Calculated properties

Task: estimate the DFT (r2SCAN) result for a vacancy on P's site in zinc-blende InP (F-43m) (charge +1) (remark: a lower structure may have been missed; this charge state may not be the stable one).
Answer: distance from the vacant site to In (the 2 nearest In) 2.16 Å and distance from the vacant site to In (the 3rd to 4th nearest In) 2.93 Å